Task: estimate the PBEsol result for Sn2Pd2Y [#129].
Answer: mean density of states in a window of roughly ±0.2 eV centred on EF 0.521 states/eV per atom

Q: What does r2SCAN give for ordered MgSnS0.5Te1.5 [#99]?
A: The D_calc is 5.207 g cm⁻³, the mean distance to the closest neighbouring atom is 2.856 Å, the cell parameter a is 4.284 Å, the c is 12.18 Å and the mean Mg-site bond distance (CN = 6) is 2.995 Å.

Task: estimate the r2SCAN result for Ti5Co6Ta [#65] (at 20 gigapascals).
Answer: magnetization M 0.52 μB/atom

Task: estimate the LDA result for Nb2CaKO6 [#65].
Answer: mean density of states in a window of roughly ±0.2 eV centred on EF 0.176 states/eV per atom

Task: estimate the HSE06 result for ordered MgSiSb0.5P0.5As [#5].
Answer: calculated bandgap energy 1.57 eV

Q: What does PBEsol give for Cu2Pd4YSi [#166] ((0001) plane strained biaxially by -1.5%)?
A: The volume per atom is 14.7 Å3/atom.

Task: estimate the HSE06 result for MgB2Te4 [#87].
Answer: calculated lowest direct bandgap 0.821 eV and orientationally averaged effective hole mass (harmonic average) 0.394 m0

Q: What does r2SCAN+SOC give for Ag4Co [Ibam] (remark: doubtful: the run may have ended in a false, metastable or unconverged electronic or spin state)?
A: The mean density of states in a window of roughly ±0.2 eV centred on EF is 0.637 states/eV per atom, the maximum atom-resolved spin moment is 1.847 Bohr magnetons and the maximum absolute site-resolved orbital moment m_orb is 0.092 Bohr magnetons.